Computed values

r2SCAN run on Mg4ZnS4Te (space group I-4) finished: energy of formation = -1.37 eV per atom